Simulation summary

[r2SCAN meta-GGA] cubic MnMoGe (F-43m): current spin polarization = -100 %, minimum plasma frequency over all directions = 4.30 eV, largest principal plasma frequency = 4.30 eV, ρ0λ = 16.2 10⁻¹⁶ Ω m², resistivity times electron mean free path along the axis where the product is smallest = 16.2 10⁻¹⁶ Ω m², ρ × λ (worst-case axis) = 16.2 10⁻¹⁶ Ω m²